First-principles data

Task: estimate the scalar-relativistic MP2 result for the isolated neutral Hf–Tl diatomic system (pair energy minus the sum of the isolated-atom energies, lowest state found) (remark: not checked against measurements; lacks spin-orbit coupling, which matters here).
Answer: potential energy of interaction with the atoms 2.2 Å apart 0.904 eV, potential energy of interaction with the atoms 2.4 Å apart -0.288 eV and potential energy of interaction with the atoms 2.6 Å apart -1.080 eV